Simulation summary

Calculations on the first intermediate in the aqueous oxidation of the In-As bond of In(OH)2(H2O)-AsH2 (a cluster model of InAs) by H2O2 with H3O⁺ (3 further explicit waters, etchant at 1 mol/L, its parts already together, multistep oxidation; at this point: with the bond whole and no new group other than water on the metal after the oxidant has split) with ωB97M-V/SMD//B3LYP-D4 yield a In-As Wiberg bond order (bond to the leaving group) of 0.70, an intrinsic atomic orbital charge on the central In of 1.42 e and an intrinsic atomic orbital charge on the leaving As of 0.84 e. Calculations on the reactant complex of the gas-phase reaction Mo(cyclo[CH2CHCHCHCHCHCH])(CO)2 + Si(NH2)4 → MoH(cyclo[CH2CHCHCHCHCHCH])(NHSi(NH2)3)(CO)2 (singlet; second reactant: a molecular model of an amino group; surface modeled: silicon nitride) with ωB97X-D3(BJ) yield a H-N distance (bond that the reaction breaks) of 1.01 Å, a H-N Mayer bond order (bond that the reaction breaks) of 0.91, a Mo-H distance (bond that the reaction forms) of 2.75 Å, a Mo-H Mayer bond order (bond that the reaction forms) of 0.03, a Mo-N distance (bond that the reaction forms) of 2.30 Å and a Mo-N Mayer bond order (bond that the reaction forms) of 0.38. With r2SCAN-D4//ωB97X-D3(BJ), we obtain for the gas-phase dissociation GaMe(NiPr2) → GaMe + NiPr2 (remark: not checked against measurements) a bond dissociation energy at 0 K of 1.50 eV. Calculations on Os(C$_{5}$H$_{5}$)$_{2}$(s) (molecular crystal, space group Pnma, 4 formula units per primitive cell, hypothetical packing copied from the Ru analogue) with rev-vdW-DF2 (remark: this method missed its lab check on differences between like compounds; this functional's sublimation energies depend on the pseudopotentials) yield a static sublimation energy (no vibrations) of 94.3 kJ/mol, a sublimation enthalpy at 298 K of 88.0 kJ/mol, an energy to separate the crystal into unrelaxed molecules of 94.9 kJ/mol and an energy change of a free molecule on relaxing from its shape in the crystal of -0.6 kJ/mol. With r2SCAN+rVV10, we obtain for Zn_2 cluster on monolayer WSe$_{2}$ (most stable cluster geometry obtained, surface reaction not included) (remark: this method missed its lab check) a binding energy per atom against isolated adatoms (positive if bound) of 0.10 eV, an energy to detach one atom as an isolated adatom of 0.20 eV, an energy per atom relative to the bulk metal of 1.40 eV and a binding energy per atom against free atoms (positive if bound) of 0.28 eV. Calculations on a Nb$_{i}$ center in diamond cubic Si (charge 0, spin 1/2, about C3v symmetry, nucleus: Nb with 10 Si at 2.45 to 2.81 Å, part of the defect and with the most spin) with DD-PBE0 on HSE06 geometries (remark: transition-metal guests' couplings missed their lab check; sensitive to the k-mesh; much of the isotropic part may be the PAW potential's error; the PAW potential put a test molecule's isotropic part far off; the orbital term is left out, and may be large) yield an isotropic ⁹³Nb hyperfine coupling a of -41.6 MHz. With r2SCAN+rVV10, we obtain for one Ne atom in amorphous phase of SiO$_{2}$ (most stable location in one simulation box, center-to-nearest-atom distance in undisturbed glass: 2.87 Å, shortest contact: Ne···O 2.88 Å) (remark: not checked against measurements; a learned potential made the glass) a solution energy (from the free gas, negative if bound) of -0.15 eV and a zero-point correction to the solution energy of 0.01 eV. With r²SCAN, we obtain for N_O in amorphous In-Ga-Zn-O (In:Ga:Zn = 1:4:1) (charge -1, as a nitride ion, with N bonded to Ga at 1.86 Å, Ga at 1.88 Å, Ga at 1.92 Å) (remark: a learned potential made the glass) a highest harmonic wavenumber of the defect's atoms, with the host held of 772 cm-1 and a Bader charge of that N of -1.62 e. With r2SCAN on HSE06 geometries, we obtain for C on O's site next to N on O's site in α-Al2O3 [R-3c] (charge +2, spin 1/2, about C1 symmetry, nucleus: Al with 5 O at 1.86 to 2.00 Å and 1 N at 1.96 Å, 2.86 Å from the atom with the most spin) a net spin on the atom (in its Voronoi cell) of 0.011 electrons. Calculations on CO adsorbed on a free sheet of graphene (coverage 0.77 per nm², intact) with r2SCAN+rVV10 yield a deformation energy of the surface of 0.00 eV, a deformation energy of the adsorbate of 0.00 eV, an interaction energy of the deformed adsorbate and surface of -0.13 eV, a nonlocal dispersion term of the adsorption energy of -0.08 eV, a zero-point energy change on adsorption of 0.01 eV and a highest harmonic wavenumber of the adsorbate of 2183 cm-1. Calculations on the gas-phase reaction SiH3(NSi2H6) → SiH2 + disilazane (NSi2H6: disilylamido) with transition-state theory on PBE0-D3(BJ) (remark: not checked against measurements; the saddle lies below the separated products) yield a log10 of the high-pressure rate constant in s⁻¹ (200 °C) of -17.8, a log10 of the high-pressure rate constant in s⁻¹ (300 °C) of -12.3 and a log10 of the high-pressure rate constant in s⁻¹ (400 °C) of -8.4. With r²SCAN, we obtain for the (321) twin boundary in β-Sn (remark: not checked against measurements; r2SCAN puts another bulk phase lower; the boundary is a wide layer) a work of separation to the crystal's plain, relaxed faces of 0.76 J/m². Calculations on an O atom (bonded to 2 Ga and 1 Zn; 3.27 Å from the defect) at an O vacancy (charge +2; the missing O was bonded to 1 Ga and 2 Zn; nearest metals Ga at 1.8 Å, Zn at 2.1 Å, Zn at 2.2 Å, Ga at 3.2 Å and Zn at 3.5 Å) in a-Ga-Zn-O (cation ratio Ga:Zn = 1:1) with r²SCAN (remark: not checked against measurements; a learned potential made the glass; without the cell's charged background, about 0.2 eV higher per unit of positive charge; with the core hole its sign may differ) yield an initial-state O 1s binding-energy shift (relative to its element's mean in the defect-free film) of 0.25 eV and an initial-state O 1s binding-energy shift (relative to the same atom without the defect) of 0.12 eV. With RPBE on rescaled r2SCAN geometries, we obtain for an unsupported 1.9-nm-thick nanosheet with (110) faces, made of RuAl [Pm-3m] (9-atomic-layer-thick film) (remark: functionals differ widely on its moments) a density of states at the Fermi level of 0.951 states/(eV atom). Calculations on H transfer to the surface (Si$_{2}$H$_{6}$* → SiH$_{3}$SiH$_{2}$* + H*) on the Si-terminated (112) slab of tetragonal MoSi$_{2}$ with a preadsorbed Mo layer of 19.4 atoms nm⁻² (surface cell area 1.24 nm²) with optB88-vdW//rev-vdW-DF2 (remark: the same calculation in rev-vdW-DF2 missed its lab check on clean surfaces' barriers; an adsorbed state may be short-lived; a pose with a barely broken bond is lower; the surface itself rearranges; the layer rearranges into a lower form than its reference; only an estimate, as no saddle converged) yield a reverse activation barrier from the separately adsorbed products of 0.91 eV. Calculations on an O atom (of a hydroxyl; neighbours Ga at 1.92 Å (which has 4 O), Zn at 1.96 Å (4 O), Zn at 2.39 Å (5 O); H at 0.974 Å; 0.97 Å from the defect) at interstitial H (charge +1; as a hydroxyl; nearest metals Zn at 2.3 Å, Ga at 2.4 Å, Zn at 2.8 Å, Zn at 2.9 Å and Zn at 3.1 Å) in amorphous InGaZnO$_{4}$ with a low mass density of 5.53 g cm⁻³ (1 eV broadening applied, energy calibrant: measured ZnO peak) with r2SCAN with a full core hole (remark: not checked against measurements; a learned potential made the glass) yield a peak cross-section of the O K-edge absorption (1st of 2 peaks) of 1.79 Mb and a peak cross-section of the O K-edge absorption (2nd of 2 peaks) of 1.06 Mb.